According to r2SCAN, LiAlS2 (P1) has an electronic contribution to the dielectric constant from r2SCAN of 4.04.
According to r2SCAN, AlOF (Pmmn) has an electronic contribution to the dielectric constant from r2SCAN of 2.38.
At the r2SCAN level, Na3MgH5 (P4/mbm) shows an electronic contribution to the dielectric constant from r2SCAN of 3.06.
At the r2SCAN level, BaTiF6 (R-3m) shows an electronic contribution to the dielectric constant from r2SCAN of 2.53.
According to r2SCAN, chalcopyrite CdSiAs2 has an electronic contribution to the dielectric constant from r2SCAN of 11.07. In experiments on it, the electronic permittivity is 11.6 (in the basal plane).
At the r2SCAN level, TlCaP3O9 (P-6c2) shows an electronic contribution to the dielectric constant from r2SCAN of 2.60.
At the r2SCAN level, CdAlCl4 (P-1) shows an electronic contribution to the dielectric constant from r2SCAN of 3.03.
According to r2SCAN, C11H9O10 (R3) has an electronic contribution to the dielectric constant from r2SCAN of 2.04.